Simulation summary

formula; system; theory; mean Bader charge on Tb atoms [e]; mean Bader charge on Hf atoms [e]; mean Bader charge on Zr atoms [e]; mean Bader charge on O atoms [e]
Tb-doped antipolar orthorhombic Pbca Hf0.5Zr0.5O2 with 6.25% Tb on the cation sites and 1.56% charge-compensating O vacancies on the O sites; 0 GPa, Hf15Zr15Tb2O63 quasirandom supercell, single configuration; r2SCAN+rVV10; 2.19; 2.73; 2.69; -1.36